Simulation summary

r2SCAN predicts that CaYAgIn (F-43m) has an optical reflectivity R at 450 nm of 46 %, an optical reflectivity R at 550 nm of 43 %, an optical reflectivity R at 633 nm of 46 % and an optical reflectivity R at 650 nm of 45 %.

r2SCAN predicts that FeCo4 (C2/m) has an optical reflectivity R at 450 nm of 54 %, an optical reflectivity R at 550 nm of 51 %, an optical reflectivity R at 633 nm of 50 % and an optical reflectivity R at 650 nm of 51 %.

r2SCAN predicts that CrB-type CaSi has an optical reflectivity R at 450 nm of 43 %, an optical reflectivity R at 550 nm of 41 %, an optical reflectivity R at 633 nm of 34 % and an optical reflectivity R at 650 nm of 32 %.

r2SCAN gives MgHf3N4 (Pm-3m) an optical reflectivity R at 450 nm of 16 %, an optical reflectivity R at 550 nm of 50 %, an optical reflectivity R at 633 nm of 52 % and an optical reflectivity R at 650 nm of 60 %.

r2SCAN gives Nb2W3B2 (C2/m) an optical reflectivity R at 450 nm of 52 %, an optical reflectivity R at 550 nm of 54 %, an optical reflectivity R at 633 nm of 57 % and an optical reflectivity R at 650 nm of 58 %.

r2SCAN gives FeRh8 (I4/mmm) an optical reflectivity R at 450 nm of 77 %, an optical reflectivity R at 550 nm of 80 %, an optical reflectivity R at 633 nm of 81 % and an optical reflectivity R at 650 nm of 81 %.

r2SCAN predicts that TbIrGe (Pnma) has an optical reflectivity R at 450 nm of 41 %, an optical reflectivity R at 550 nm of 42 %, an optical reflectivity R at 633 nm of 41 % and an optical reflectivity R at 650 nm of 42 %.

r2SCAN gives ZrTiPd (I4mm) an optical reflectivity R at 450 nm of 63 %, an optical reflectivity R at 550 nm of 65 %, an optical reflectivity R at 633 nm of 65 % and an optical reflectivity R at 650 nm of 66 %.

r2SCAN gives Sc3Rh2 (P4/mmm) an optical reflectivity R at 450 nm of 34 %, an optical reflectivity R at 550 nm of 45 %, an optical reflectivity R at 633 nm of 53 % and an optical reflectivity R at 650 nm of 54 %.

r2SCAN predicts that Ca2AgAl6 (C2/m) has an optical reflectivity R at 450 nm of 65 %, an optical reflectivity R at 550 nm of 65 %, an optical reflectivity R at 633 nm of 65 % and an optical reflectivity R at 650 nm of 65 %.

r2SCAN predicts that YScRh2Ga4 (Amm2) has an optical reflectivity R at 450 nm of 47 %, an optical reflectivity R at 550 nm of 48 %, an optical reflectivity R at 633 nm of 56 % and an optical reflectivity R at 650 nm of 56 %.

r2SCAN gives Tb2PtAl6Si4 (R-3m) an optical reflectivity R at 450 nm of 45 %, an optical reflectivity R at 550 nm of 53 %, an optical reflectivity R at 633 nm of 54 % and an optical reflectivity R at 650 nm of 53 %.